{"compound": "NaPd2S3 (sodium palladium sulfide)", "space_group": "P-3m1", "method": "r2SCAN+rVV10", "volumetric mass density [g/cm3]": 4.64, "E_coh per atom [eV/atom]": 3.83}